{"compound": "triclinic ordered AuIn0.5Ga0.5Te2", "space_group": "No. 1", "method": "optB88-vdW", "remark": "doubtful: it includes the strain energy of another functional's geometry", "ΔH_mix relative to AuGaTe2 (P1) and AuInTe2 (P1) [meV atom⁻¹]": -14.68}